Calculated properties

Compound, Space group, Case, Theory, Remark, Highest phonon wavenumber at q = 0 (without LO–TO splitting) [cm⁻¹]
ZrN, P63/mmc, +1.6% biaxial strain in the (0001) plane, DFT-r2SCAN, without LO-TO splitting, 620
MgLiSn, F-43m, -, DFT-PBE, without LO-TO splitting, 370